Ga₂PdRhTi₂ (P6̄m2) was studied in r2SCAN, where its interband ε2 at 3 eV equals 12 and its interband ε2 at 5 eV equals 8.0.